crystal, space group, functional, formation energy [eV per atom]
AsSbSe2Te, "R3m, No. 160", PBE+D3(BJ), -0.12